First-principles data

Formula, Symmetry, Functional, Effective valence band density of states (300 K) [per cm³], Energy separation to the next valence band of the same spin [eV], Energy offset to the valence-band maximum of the other spin channel [eV]
Gd3CoAlS7, P63, r2SCAN, 6.4e+19, 0.01, 0.26
Tl₃MnIn₃Cl₈, R3̄m, r²SCAN+U+rVV10, 1.4e+19, 0.00, 0.13